Formula, Space group, System, Method, Remark, Surface energy per unit area [J m⁻²]
Na7Be8MnSiO4(AsO4)7 (101), P1, -, r2SCAN, -, 0.7
Tl2Ca2O5, Cmc21, (130) surface, r2SCAN, -, 0.7
MgCd4Se5, I-4, (210) surface, r2SCAN+rVV10, -, 0.5
AgHgTeI (011), Pmma, -, r2SCAN+rVV10, perhaps lowered by a distortion, 0.3